## LuHCl [R-3m, no. 166], r²SCAN geometry
PBEsol results
remark: without dispersion, so weakly bound layers or chains may lie too far apart
average Fermi velocity: 3.80 ×10⁵ m/s

## LuRhSn [P-62m, no. 189], r²SCAN geometry
PBEsol results
average Fermi velocity: 4.50 ×10⁵ m/s